compound	system	method	remark	distance from the Ce atom to its nearest neighbour, O (charge +2) [Å]	displacement of the Ce atom from the lattice site (charge +2) [Å]
monoclinic ZrO₂	Ce incorporated on the Zr sublattice	DD-RSH-CAM	this charge state isn't settled	2.13	0.22